Simulation summary

Calculations on the surface reaction Sc(C2H5)Cl2_ads → ScCl2_ads + C2H5_ads at the Al/Sc-terminated (111) surface of Al3Sc with harmonic transition-state theory on RPBE//rev-vdW-DF2 (remark: a stray imaginary mode, so a lower structure may lie near) yield a log10 of the forward rate constant in s⁻¹ (200 °C) of 6.7, a log10 of the forward rate constant in s⁻¹ (300 °C) of 7.8, a log10 of the forward rate constant in s⁻¹ (400 °C) of 8.6 and a log10 of the backward rate constant in s⁻¹ (300 °C, per site at unit coverages) of 9.3.
With r2SCAN+rVV10, we obtain for a P4mm PbZr0.5Ti0.5O3(001) slab between two RuO2-terminated SrRuO3(001) electrodes held at the same potential (17 cation planes thick, ending in PbO, ordered alloy, cubic perovskite SrRuO3 strained to fit the film, abrupt single-domain model, planes counted from the interface that the polarization points away from) (remark: not checked against measurements) a density of states at the Fermi level in cation plane 1 of 0.063 per eV per cation, a density of states at the Fermi level in cation plane 2 of 0.011 per eV per cation, a density of states at the Fermi level in cation plane 3 of 0.0014 per eV per cation, a density of states at the Fermi level in cation plane 4 of 0.00027 per eV per cation, a density of states at the Fermi level in cation plane 5 of 2.6e-05 per eV per cation and a density of states at the Fermi level in cation plane 6 of 5.7e-06 per eV per cation.
Calculations on the reaction OH* + aniline → NHPh* + H2O on amorphous Al2O3 surface with an OH density of 7.2 nm⁻² (in-plane cell area 1.11 nm², pressure of the gas 10 Pa) with transition-state theory on rev-vdW-DF2//r2SCAN+rVV10 (remark: not checked against measurements; one patch of a glass that a learned potential made; the slab has a lower form) yield a Arrhenius activation energy of desorption of the gaseous product (250 °C) of 0.47 eV and a log10 of the rate constant of desorption of the gaseous product in s⁻¹ (250 °C) of 11.2.
With harmonic transition-state theory on optB88-vdW//rev-vdW-DF2, we obtain for the reaction CH2NH2* → CHNH2* + H* on Si-terminated Mo3Si(110) (remark: the same calculation in rev-vdW-DF2 missed its lab check on barriers) a log10 of the forward rate constant in s⁻¹ (200 °C) of 3.8, a log10 of the forward rate constant in s⁻¹ (300 °C) of 5.3, a log10 of the forward rate constant in s⁻¹ (400 °C) of 6.4 and a log10 of the backward rate constant in s⁻¹ (300 °C, per site at unit coverages) of 9.9.